DFT results

Task: estimate the r²SCAN+rVV10 result for AlAg2Ba6 (space group Fmmm, no. 69).
Answer: DOS(E_F) 0.92 per eV per atom

Task: estimate the DFT-r2SCAN result for Al5Mn2 (space group P63/mmc, no. 194).
Answer: DOS(E_F) 0.28 per eV per atom

Q: What does DFT-r2SCAN give for Cr14MoV (space group Cmmm, no. 65)?
A: The DOS(E_F) is 0.19 per eV per atom.

Q: What does DFT-r2SCAN give for IrCaGe2Si (space group I4mm, no. 107)?
A: The DOS(E_F) is 0.34 per eV per atom.

Q: What does DFT-r2SCAN give for PtCaSrBa2 (space group P4/mmm, no. 123)?
A: The DOS(E_F) is 0.66 per eV per atom.

Task: estimate the DFT-r2SCAN result for SnZn2Hf2 (space group Cmmm, no. 65).
Answer: DOS(E_F) 0.45 per eV per atom

Q: What does DFT-r2SCAN give for CoReB (space group Pnma, no. 62)?
A: The DOS(E_F) is 0.62 per eV per atom.

Q: What does DFT-r2SCAN give for Al3Au3La (space group Pmmn, no. 59)?
A: The DOS(E_F) is 0.44 per eV per atom.

Task: estimate the DFT-r2SCAN result for rock-salt CeN.
Answer: DOS(E_F) 0.88 per eV per atom

Task: estimate the DFT-r2SCAN result for AuMg4Ca (space group Pmma, no. 51).
Answer: DOS(E_F) 0.40 per eV per atom

Task: estimate the DFT-r2SCAN result for OsY3 (space group Pnma, no. 62).
Answer: DOS(E_F) 0.70 per eV per atom

Task: estimate the DFT-r2SCAN result for Sc8Ni2In (space group C2/m).
Answer: DOS(E_F) 0.84 per eV per atom

Task: estimate the DFT-r2SCAN result for Ni12GeB5 (space group Immm).
Answer: DOS(E_F) 0.51 per eV per atom

Q: What does DFT-r2SCAN give for Pt2ScY (space group Amm2, no. 38)?
A: The DOS(E_F) is 0.69 per eV per atom.

Task: estimate the DFT-r2SCAN result for CoMnSi (space group P-62m, no. 189).
Answer: DOS(E_F) 0.51 per eV per atom

Q: What does DFT-r2SCAN give for InAu5Mg6 (space group Immm, no. 71)?
A: The DOS(E_F) is 0.29 per eV per atom.

Task: estimate the DFT-r2SCAN result for Ga4Au3AgBa2 (space group P-4m2, no. 115).
Answer: DOS(E_F) 0.56 per eV per atom

Task: estimate the DFT-r2SCAN result for AlFe2Si (space group P4/mmm, no. 123).
Answer: DOS(E_F) 0.63 per eV per atom

Task: estimate the DFT-r2SCAN result for TaCuZn2 (space group P4mm).
Answer: DOS(E_F) 0.39 per eV per atom

Task: estimate the DFT-r2SCAN result for Ni3Sc2B6 (space group Cmmm, no. 65).
Answer: DOS(E_F) 0.40 per eV per atom

Task: estimate the DFT-r2SCAN result for Fe4GeAs3 (space group Pm, no. 6).
Answer: DOS(E_F) 0.49 per eV per atom

Q: What does DFT-r2SCAN give for Cu2PtBa (space group R3m, no. 160)?
A: The DOS(E_F) is 0.46 per eV per atom.

Task: estimate the DFT-r2SCAN result for Rh8Ru2V (space group C2/m, no. 12).
Answer: DOS(E_F) 1.02 per eV per atom

Task: estimate the DFT-r2SCAN result for Ga3PdRu2Sc3 (space group P-62m, no. 189).
Answer: DOS(E_F) 0.64 per eV per atom

Task: estimate the DFT-r2SCAN result for Mg6Ag3Ga (space group P21/m).
Answer: DOS(E_F) 0.27 per eV per atom

Q: What does DFT-r2SCAN give for B2 AgLa?
A: The DOS(E_F) is 0.75 per eV per atom.

Q: What does DFT-r2SCAN give for Y8As3PS4 (space group R-3m, no. 166)?
A: The DOS(E_F) is 0.31 per eV per atom.

Q: What does DFT-r2SCAN give for Zn3AgLa2 (space group Fmmm, no. 69)?
A: The DOS(E_F) is 0.76 per eV per atom.

Task: estimate the DFT-r2SCAN result for Mg4YCa3 (space group P4/mmm, no. 123).
Answer: DOS(E_F) 0.73 per eV per atom

Q: What does DFT-r2SCAN give for BiZrHfP (space group P63mc, no. 186)?
A: The DOS(E_F) is 0.24 per eV per atom.

Q: What does DFT-r2SCAN give for IrRhSc2 (space group P4/mmm, no. 123)?
A: The DOS(E_F) is 0.25 per eV per atom.

Task: estimate the DFT-r2SCAN result for Al2Cu3Y (space group P6/mmm, no. 191).
Answer: DOS(E_F) 0.43 per eV per atom